Simulation summary

Compound; System; Method; Remark; Result
an isolated pair of neutral Br and Nb atoms; lowest electronic state found, head-on collision, by centre-of-mass energy; scalar-relativistic LDA; not checked against measurements; "minimum approach distance at an energy of 1000 eV 0.628 Å; minimum approach distance at an energy of 3000 eV 0.4522 Å"
an isolated pair of neutral Zr and Xe atoms; lowest electronic state found, head-on collision, by centre-of-mass energy; scalar-relativistic CCSD(T); not checked against measurements; "minimum approach distance at an energy of 1000 eV 0.709 Å; minimum approach distance at an energy of 3000 eV 0.505 Å"
pair of neutral Cr and Mn atoms in vacuum; energies in the center-of-mass system, collision at zero impact parameter, lowest state found; scalar-relativistic Hartree-Fock; not checked against measurements; minimum approach distance at an energy of 3000 eV 0.3458 Å
pair of neutral Ni atoms in vacuum; energies in the center-of-mass system, collision at zero impact parameter, lowest state found; scalar-relativistic ωB97M-V; not checked against measurements; "minimum approach distance at an energy of 1000 eV 0.527 Å; minimum approach distance at an energy of 3000 eV 0.377 Å"
pair of neutral P and Zr atoms in vacuum; energies in the center-of-mass system, collision at zero impact parameter, lowest state found; scalar-relativistic Hartree-Fock; not checked against measurements; "minimum approach distance at an energy of 1000 eV 0.526 Å; minimum approach distance at an energy of 3000 eV 0.3522 Å"
pair of neutral Ne and Bi atoms in vacuum; energies in the center-of-mass system, collision at zero impact parameter, lowest state found; scalar-relativistic MP2; not checked against measurements; "minimum approach distance at an energy of 300 eV 0.777 Å; minimum approach distance at an energy of 1000 eV 0.543 Å; minimum approach distance at an energy of 3000 eV 0.371 Å"
pair of neutral Cl and W atoms in vacuum; energies in the center-of-mass system, collision at zero impact parameter, lowest state found; scalar-relativistic r2SCAN; not checked against measurements; "minimum approach distance at an energy of 300 eV 0.825 Å; minimum approach distance at an energy of 1000 eV 0.589 Å; minimum approach distance at an energy of 3000 eV 0.4172 Å"
pair of neutral Al and S atoms in vacuum; energies in the center-of-mass system, collision at zero impact parameter, lowest state found; scalar-relativistic PBE0; not checked against measurements; "minimum approach distance at an energy of 1000 eV 0.4032 Å; minimum approach distance at an energy of 3000 eV 0.2437 Å"
an isolated pair of neutral Rb and Ru atoms; lowest electronic state found, head-on collision, by centre-of-mass energy; scalar-relativistic ωB97M-V; not checked against measurements; "minimum approach distance at an energy of 1000 eV 0.654 Å; minimum approach distance at an energy of 3000 eV 0.4669 Å"
pair of neutral Zr and Tl atoms in vacuum; energies in the center-of-mass system, collision at zero impact parameter, lowest state found; scalar-relativistic r2SCAN; "not checked against measurements; r2SCAN's free Zr atom has a configuration that isn't the lowest in CCSD(T); lacks spin-orbit coupling, which matters here"; "minimum approach distance at an energy of 1 eV 2.204 Å; minimum approach distance at an energy of 3 eV 2.074 Å; minimum approach distance at an energy of 10 eV 1.831 Å; minimum approach distance at an energy of 30 eV 1.557 Å; minimum approach distance at an energy of 100 eV 1.245 Å"
pair of neutral N and Ir atoms in vacuum; energies in the center-of-mass system, collision at zero impact parameter, lowest state found; scalar-relativistic ωB97M-V; not checked against measurements; "minimum approach distance at an energy of 300 eV 0.666 Å; minimum approach distance at an energy of 1000 eV 0.4668 Å; minimum approach distance at an energy of 3000 eV 0.3146 Å"
pair of neutral P and Ni atoms in vacuum; energies in the center-of-mass system, collision at zero impact parameter, lowest state found; scalar-relativistic CCSD(T); not checked against measurements; "minimum approach distance at an energy of 10 eV 1.318 Å; minimum approach distance at an energy of 30 eV 1.110 Å; minimum approach distance at an energy of 100 eV 0.876 Å; minimum approach distance at an energy of 300 eV 0.682 Å; minimum approach distance at an energy of 1000 eV 0.4659 Å; minimum approach distance at an energy of 3000 eV 0.3117 Å"
an isolated pair of neutral K and Pb atoms; lowest electronic state found, head-on collision, by centre-of-mass energy; scalar-relativistic MP2; not checked against measurements; "minimum approach distance at an energy of 300 eV 0.890 Å; minimum approach distance at an energy of 1000 eV 0.641 Å; minimum approach distance at an energy of 3000 eV 0.4488 Å"
pair of neutral Sn and Re atoms in vacuum; energies in the center-of-mass system, collision at zero impact parameter, lowest state found; scalar-relativistic Hartree-Fock; "not checked against measurements; lacks spin-orbit coupling, which matters here"; "minimum approach distance at an energy of 1 eV 2.235 Å; minimum approach distance at an energy of 3 eV 2.094 Å; minimum approach distance at an energy of 10 eV 1.845 Å; minimum approach distance at an energy of 30 eV 1.574 Å; minimum approach distance at an energy of 100 eV 1.262 Å"
an isolated pair of neutral Ge and Nb atoms; lowest electronic state found, head-on collision, by centre-of-mass energy; scalar-relativistic r2SCAN; not checked against measurements; "minimum approach distance at an energy of 1 eV 1.833 Å; minimum approach distance at an energy of 3 eV 1.750 Å; minimum approach distance at an energy of 10 eV 1.585 Å; minimum approach distance at an energy of 30 eV 1.363 Å; minimum approach distance at an energy of 100 eV 1.093 Å; minimum approach distance at an energy of 300 eV 0.844 Å"
pair of neutral V and Zr atoms in vacuum; energies in the center-of-mass system, collision at zero impact parameter, lowest state found; scalar-relativistic r2SCAN; not checked against measurements; "minimum approach distance at an energy of 1000 eV 0.577 Å; minimum approach distance at an energy of 3000 eV 0.3976 Å"
pair of neutral Ga and Br atoms in vacuum; energies in the center-of-mass system, collision at zero impact parameter, lowest state found; scalar-relativistic Hartree-Fock; not checked against measurements; "minimum approach distance at an energy of 1 eV 1.783 Å; minimum approach distance at an energy of 3 eV 1.703 Å; minimum approach distance at an energy of 10 eV 1.537 Å; minimum approach distance at an energy of 30 eV 1.315 Å; minimum approach distance at an energy of 100 eV 1.037 Å; minimum approach distance at an energy of 300 eV 0.810 Å"
pair of neutral S and Te atoms in vacuum; energies in the center-of-mass system, collision at zero impact parameter, lowest state found; scalar-relativistic ωB97M-V; not checked against measurements; "minimum approach distance at an energy of 1 eV 1.776 Å; minimum approach distance at an energy of 3 eV 1.714 Å; minimum approach distance at an energy of 10 eV 1.578 Å; minimum approach distance at an energy of 30 eV 1.379 Å; minimum approach distance at an energy of 100 eV 1.093 Å; minimum approach distance at an energy of 300 eV 0.824 Å"
pair of neutral Sc and Kr atoms in vacuum; energies in the center-of-mass system, collision at zero impact parameter, lowest state found; scalar-relativistic CCSD(T); not checked against measurements; minimum approach distance at an energy of 1000 eV 0.550 Å
an isolated pair of neutral Cu and Br atoms; lowest electronic state found, head-on collision, by centre-of-mass energy; scalar-relativistic r2SCAN; not checked against measurements; "minimum approach distance at an energy of 1 eV 1.635 Å; minimum approach distance at an energy of 3 eV 1.570 Å; minimum approach distance at an energy of 10 eV 1.430 Å; minimum approach distance at an energy of 30 eV 1.239 Å; minimum approach distance at an energy of 100 eV 1.000 Å; minimum approach distance at an energy of 300 eV 0.797 Å"
pair of neutral He and Cr atoms in vacuum; energies in the center-of-mass system, collision at zero impact parameter, lowest state found; scalar-relativistic LDA; not checked against measurements; "minimum approach distance at an energy of 1000 eV 0.2154 Å; minimum approach distance at an energy of 3000 eV 0.1132 Å"
pair of neutral S and Tl atoms in vacuum; energies in the center-of-mass system, collision at zero impact parameter, lowest state found; scalar-relativistic Hartree-Fock; not checked against measurements; "minimum approach distance at an energy of 300 eV 0.851 Å; minimum approach distance at an energy of 1000 eV 0.611 Å; minimum approach distance at an energy of 3000 eV 0.4261 Å"
an isolated pair of neutral Nb and Os atoms; lowest electronic state found, head-on collision, by centre-of-mass energy; scalar-relativistic MP2; not checked against measurements; "minimum approach distance at an energy of 300 eV 0.941 Å; minimum approach distance at an energy of 1000 eV 0.714 Å; minimum approach distance at an energy of 3000 eV 0.525 Å"
pair of neutral Mo and Ir atoms in vacuum; energies in the center-of-mass system, collision at zero impact parameter, lowest state found; scalar-relativistic PBE0; not checked against measurements; "minimum approach distance at an energy of 300 eV 0.951 Å; minimum approach distance at an energy of 1000 eV 0.723 Å; minimum approach distance at an energy of 3000 eV 0.530 Å"
an isolated pair of neutral Fe and Os atoms; lowest electronic state found, head-on collision, by centre-of-mass energy; scalar-relativistic Hartree-Fock; "not checked against measurements; lacks spin-orbit coupling, which matters here"; "minimum approach distance at an energy of 3 eV 1.937 Å; minimum approach distance at an energy of 10 eV 1.655 Å; minimum approach distance at an energy of 30 eV 1.335 Å; minimum approach distance at an energy of 100 eV 1.067 Å"
pair of neutral Rh and Hg atoms in vacuum; energies in the center-of-mass system, collision at zero impact parameter, lowest state found; scalar-relativistic LDA; not checked against measurements; "minimum approach distance at an energy of 1000 eV 0.744 Å; minimum approach distance at an energy of 3000 eV 0.547 Å"
an isolated pair of neutral Br and I atoms; lowest electronic state found, head-on collision, by centre-of-mass energy; scalar-relativistic ωB97M-V; not checked against measurements; "minimum approach distance at an energy of 1 eV 2.002 Å; minimum approach distance at an energy of 3 eV 1.911 Å; minimum approach distance at an energy of 10 eV 1.735 Å; minimum approach distance at an energy of 30 eV 1.508 Å; minimum approach distance at an energy of 100 eV 1.210 Å; minimum approach distance at an energy of 300 eV 0.937 Å"
pair of neutral B and Ne atoms in vacuum; energies in the center-of-mass system, collision at zero impact parameter, lowest state found; scalar-relativistic MP2; not checked against measurements; "minimum approach distance at an energy of 1000 eV 0.2221 Å; minimum approach distance at an energy of 3000 eV 0.1202 Å"
pair of neutral Cd and Hg atoms in vacuum; energies in the center-of-mass system, collision at zero impact parameter, lowest state found; scalar-relativistic PBE0; not checked against measurements; "minimum approach distance at an energy of 1 eV 2.406 Å; minimum approach distance at an energy of 3 eV 2.141 Å; minimum approach distance at an energy of 10 eV 1.845 Å; minimum approach distance at an energy of 30 eV 1.577 Å; minimum approach distance at an energy of 100 eV 1.282 Å; minimum approach distance at an energy of 300 eV 1.017 Å"
pair of neutral Tc and Rh atoms in vacuum; energies in the center-of-mass system, collision at zero impact parameter, lowest state found; scalar-relativistic CCSD(T); "not checked against measurements; less sure, as one determinant describes the pair poorly"; minimum approach distance at an energy of 300 eV 0.909 Å
pair of neutral Re and Pb atoms in vacuum; energies in the center-of-mass system, collision at zero impact parameter, lowest state found; scalar-relativistic MP2; not checked against measurements; minimum approach distance at an energy of 300 eV 1.040 Å
pair of neutral Ti and Ge atoms in vacuum; energies in the center-of-mass system, collision at zero impact parameter, lowest state found; scalar-relativistic LDA; not checked against measurements; "minimum approach distance at an energy of 1 eV 1.696 Å; minimum approach distance at an energy of 3 eV 1.623 Å; minimum approach distance at an energy of 10 eV 1.464 Å; minimum approach distance at an energy of 30 eV 1.252 Å; minimum approach distance at an energy of 100 eV 0.995 Å; minimum approach distance at an energy of 300 eV 0.754 Å"